Simulation summary

compound; case; functional; remark; result
film of SiO2 on (001) Si0.75Ge0.25 fully strained to Si; mean line of the regular Si atoms inside the amorphous SiO2 in a stack; HSE06 ΔSCF; "one small model of the interface; the alloy is an ordered stand-in; includes this model's interface dipole"; Si 2p CEBE relative to Ev of Si0.75Ge0.25, calibrated using a single measured line 103.60 eV
Mo(110)/a-SiO2/Mo(110) stack with 1.8 extra O atoms per nm²; "Si atom (bonded to 2 O at 1.64 to 1.65 Å and 4 Mo at 2.55 to 2.98 Å; 2.0 Å into the amorphous SiO2 from the electrode's outer plane) in a stack"; r2SCAN ΔSCF; "atoms' shifts narrowly missed their lab check; one small model of the interface; the stack has a lower, rebuilt form; the oxide's binding energies are probably too high"; XPS binding energy of Si 2p with respect to the Fermi level, calibrated to a single experimental line 100.61 eV
orthorhombic HfO2(100) slab supported on non-crystalline SiO2; mean line of the regular Si atoms inside the amorphous SiO2 in a stack; PBEsol ΔSCF on HSE06 geometries; one small model of the interface; core-level Si 2p binding energy (from the valence band maximum of orthorhombic HfO2, calibrated to one measured line) 100.92 eV
HfO2/SiO2 gate stack on Si0.75Ge0.25(001) biaxially strained to Si; mean line of the regular Si atoms inside the amorphous SiO2 on the channel's upper face in a stack; HSE06 ΔSCF; "one small model of the interface; the alloy is an ordered stand-in; includes this model's interface dipole"; Si 2p CEBE relative to Ev of Si0.75Ge0.25, calibrated using a single measured line 103.14 eV